Within PW91, an Al atom occupying a Sn lattice site (Al_Sn) in Co₃InS₂Sn (#166) (sublattice concentration 1/4) (remark: doubtful: it includes the strain energy of another functional's geometry) is found to have a substitution energy of -0.13 eV.
Within LDA, a Sb atom occupying a N lattice site (Sb_N) in h-NSc (sublattice concentration 1/16) (remark: doubtful: it includes the strain energy of another functional's geometry) is found to have a substitution energy of 8.21 eV.
A Ga atom occupying a Mg lattice site (Ga_Mg) in Mg₄O₈SiSn (#216) (sublattice concentration 1/8) was studied in PBE, where its substitution energy equals 3.69 eV.
Within r2SCAN+D3(BJ), a Si atom occupying a P lattice site (Si_P) in P₂Pd₃S₈ (#164) (sublattice concentration 1/4) is found to have a substitution energy of 0.04 eV.